crystal; case; functional; remark; result
H_i in a-In-Ga-O (In:Ga = 1:1); 180-atom sample no. 5; HISS + transition-state theory with r²SCAN prefactors; "a learned potential made the glass; the activation energy is too high, to judge by measurements"; log10 of the defect's diffusivity in cm²/s (charge +1, at 100 °C) -20.5
interstitial H in amorphous In-Hf oxide (In:Hf = 5:1); 155-atom sample no. 4; HSE06 (relaxed in HSE06) + transition-state theory with r²SCAN prefactors; "a learned potential made the glass; the activation energy is too high, to judge by measurements on In-Ga-Zn oxides"; "log10 of the defect's diffusivity in cm²/s (at 100 °C, Fermi level at the conduction band minimum, with trapping at charge -1) -18.6; log10 of the defect's diffusivity in cm²/s (at 200 °C, Fermi level at the conduction band minimum, with trapping at charge -1) -14.9; log10 of the defect's diffusivity in cm²/s (at 300 °C, Fermi level at the conduction band minimum, with trapping at charge -1) -12.5; log10 of the defect's diffusivity in cm²/s (at 400 °C, Fermi level at the conduction band minimum, with trapping at charge -1) -10.8"
H_i in a-Sn-Zn-O (Sn:Zn = 1:1); 155-atom sample no. 6; HSE06 (relaxed in HSE06) + transition-state theory with r²SCAN prefactors; "a learned potential made the glass; the activation energy is too high, to judge by measurements on In-Ga-Zn oxides"; "log10 of the defect's diffusivity in cm²/s (charge +1, at 100 °C) -16.5; log10 of the defect's diffusivity in cm²/s (charge +1, at 200 °C) -13.2; log10 of the defect's diffusivity in cm²/s (charge +1, at 300 °C) -11.1; log10 of the defect's diffusivity in cm²/s (charge +1, at 400 °C) -9.7"
H interstitial defect in amorphous SnO2; 156-atom sample no. 2; HSE06 (relaxed in HSE06) + transition-state theory with r²SCAN prefactors; "a learned potential made the glass; the activation energy is too high, to judge by measurements on In-Ga-Zn oxides"; "log10 of the defect's diffusivity in cm²/s (charge +1, at 100 °C) -22.3; log10 of the defect's diffusivity in cm²/s (charge +1, at 200 °C) -17.8; log10 of the defect's diffusivity in cm²/s (charge +1, at 300 °C) -14.8; log10 of the defect's diffusivity in cm²/s (charge +1, at 400 °C) -12.7"
H_i in a-In-Zn-O (In:Zn = 2:1); mean over samples; HISS + transition-state theory with r²SCAN prefactors; "a learned potential made the glass; the activation energy is too high, to judge by measurements"; "log10 of the defect's diffusivity in cm²/s (at 100 °C, Fermi level at the conduction band minimum, with trapping at charge -1) -19.4; log10 of the defect's diffusivity in cm²/s (at 200 °C, Fermi level at the conduction band minimum, with trapping at charge -1) -15.5; log10 of the defect's diffusivity in cm²/s (at 300 °C, Fermi level at the conduction band minimum, with trapping at charge -1) -13.0"
H_i in a-In-Si-O (In:Si = 5:1); 155-atom sample no. 2; HSE06 (relaxed in HSE06) + transition-state theory with r²SCAN prefactors; "a learned potential made the glass; the activation energy is too high, to judge by measurements on In-Ga-Zn oxides"; "log10 of the defect's diffusivity in cm²/s (charge +1, at 100 °C) -18.4; log10 of the defect's diffusivity in cm²/s (charge +1, at 200 °C) -14.8; log10 of the defect's diffusivity in cm²/s (charge +1, at 300 °C) -12.4; log10 of the defect's diffusivity in cm²/s (charge +1, at 400 °C) -10.8"
interstitial H in amorphous In-Ga-Sn oxide (In:Ga:Sn = 4:1:1); 155-atom sample no. 2; r²SCAN + transition-state theory; "a learned potential made the glass; the activation energy is too high, to judge by measurements on In-Ga-Zn oxides"; "log10 of the defect's diffusivity in cm²/s (charge +1, at 100 °C) -17.3; log10 of the defect's diffusivity in cm²/s (charge +1, at 200 °C) -14.1; log10 of the defect's diffusivity in cm²/s (charge +1, at 300 °C) -12.0; log10 of the defect's diffusivity in cm²/s (charge +1, at 400 °C) -10.5"
H_i in a-In-Ga-O (In:Ga = 1:2); 180-atom sample no. 4; HSE06 + transition-state theory with r²SCAN prefactors; "a learned potential made the glass; the activation energy is too high, to judge by measurements"; "log10 of the defect's diffusivity in cm²/s (charge +1, at 100 °C) -21.6; log10 of the defect's diffusivity in cm²/s (charge +1, at 200 °C) -17.4; log10 of the defect's diffusivity in cm²/s (charge +1, at 300 °C) -14.6; log10 of the defect's diffusivity in cm²/s (charge +1, at 400 °C) -12.6"
interstitial hydrogen in amorphous indium gallium zinc oxide (In:Ga:Zn = 1:4:1); mean over samples; HSE06 (relaxed in HSE06) + transition-state theory with r²SCAN prefactors; "a learned potential made the glass; the activation energy is too high, to judge by measurements"; log10 of the defect's diffusivity in cm²/s (charge +1, at 100 °C) -19.6
interstitial hydrogen in amorphous indium tin zinc oxide (In:Sn:Zn = 1:1:1); 150-atom sample no. 3; r²SCAN + transition-state theory; "a learned potential made the glass; the activation energy is too high, to judge by measurements on In-Ga-Zn oxides"; "log10 of the defect's diffusivity in cm²/s (charge +1, at 100 °C) -15.9; log10 of the defect's diffusivity in cm²/s (charge +1, at 200 °C) -13.2; log10 of the defect's diffusivity in cm²/s (charge +1, at 300 °C) -11.5; log10 of the defect's diffusivity in cm²/s (charge +1, at 400 °C) -10.2"
interstitial H in amorphous In-Ga oxide (In:Ga = 1:5); 180-atom sample no. 2; r²SCAN + transition-state theory; "a learned potential made the glass; the activation energy is too high, to judge by measurements"; "log10 of the defect's diffusivity in cm²/s (at 100 °C, Fermi level at the conduction band minimum, with trapping at charge -1) -19.1; log10 of the defect's diffusivity in cm²/s (at 200 °C, Fermi level at the conduction band minimum, with trapping at charge -1) -15.4; log10 of the defect's diffusivity in cm²/s (at 300 °C, Fermi level at the conduction band minimum, with trapping at charge -1) -13.0; log10 of the defect's diffusivity in cm²/s (at 400 °C, Fermi level at the conduction band minimum, with trapping at charge -1) -11.4"